Si on Hf's site next to Ta on Hf's site in monoclinic HfO2 (space group P21/c) (in its lowest form at each charge) was studied in DD-r2SCAN (remark: not checked against measurements), where its relaxation volume in charge state 0 equals 0.2 Å3. Within RPBE, a single W adatom on Al(111) with Mn in a quarter of its top layer (remark: the same calculation in r2SCAN+rVV10 missed its lab check on metal adatoms; a lower site may have been missed; the adatom is metastable, as it's lower once it enters or rearranges the surface; the adatom is partly embedded, or the surface buckles under it; the added element's arrangement is assumed) is found to have an adatom adsorption energy E_ads (gas-phase atom as zero, negative if bound) of -5.493 eV.